Computed values

1. Li4AgCl5 (space group R3m): GGA-PBEsol V/N 21.2 Å³ per atom
2. FeIr3 (space group P4/mmm): HSE06 V/N 13.8 Å³ per atom
3. Nb8AsP7 (space group Cmm2): r²SCAN V/N 16.2 Å³ per atom
4. BaFeSO (space group P21/m): GGA-PBEsol (remark: doubtful: it relaxed to a cell whose proportions differ from the given one's by over 8%) V/N 18.3 Å³ per atom
5. CdHgS2 (space group R3m), at a pressure of 6 GPa: GGA-PBEsol V/N 23.1 Å³ per atom
6. LaIrAs (space group I4_1md), biaxially strained by -1% in the (100) plane: r²SCAN V/N 22.0 Å³ per atom
7. MgZn5S2Se4 (space group Cm): r²SCAN V/N 22.2 Å³ per atom
8. Sr5MgO6 (space group C2/m), biaxially strained by +3% in the (100) plane: r²SCAN V/N 16.5 Å³ per atom